First-principles data

With r2SCAN meta-GGA, we obtain for the (100) surface of MnB (manganese monoboride) (No. 63) (4.4 Å film) an electronic DOS in a window of about ±0.2 eV centered on the Fermi energy of 0.610 states/eV per atom, a spin polarization near the Fermi level of -35.77 % and a highest spin magnetic moment among all atomic sites of 3.388 μ_B. With r2SCAN meta-GGA, we obtain for CsRb2Au3As2 (R-3m) a volume of 31 Å^3/atom. Calculations on HfTiZr2Se2Te6 (P1) with rVV10 yield a volume of 29 Å^3/atom. Calculations on the Ga(Ag) defect in chalcopyrite silver indium disulfide (1 in 8) with r2SCANh yield a computed occupied-unoccupied gap of 0.509 eV. With GGA-PBEsol, we obtain for the V(Te)× defect (next to 3 Hf) in a sheet of Hf2PtSe4Te2 (27-atom cell) (remark: doubtful) an ionization potential (IP) of 5.0 eV. With WC, we obtain for the (11-20) surface of AuCl2K (No. 194) (7.4 Å film) a computed band-gap energy of 3.7 eV. Calculations on the (010) surface of Sr2SiO4 (Fddd) (10.2 Å film) with r2SCAN+D3(BJ)-ATM yield an ionization potential (IP) of 5.0 eV. Calculations on the (110) surface of Al2RhTa (No. 123) (8.3 Å film) with GGA-PBEsol yield an electron work function of 4.5 eV. Calculations on HgI2Pb2S2 (No. 12) with r2SCAN meta-GGA yield an enthalpy of formation of -0.7 eV per atom. Calculations on the (010) surface of ordered Mg0.5Hg0.5Se (No. 8) (6.4 Å film) with DFT-LDA yield a computed direct band gap of 1.693 eV. Calculations on the (100) surface of CaSbSr (No. 139) (12.1 Å film) with GGA-PBEsol yield a surface formation energy of 0.7 J/m². With GGA-PBEsol, we obtain for Ir2MgSn2 (No. 13) an electronic DOS in a window of about ±0.4 eV centered on the Fermi energy of 0.407 states/eV per atom.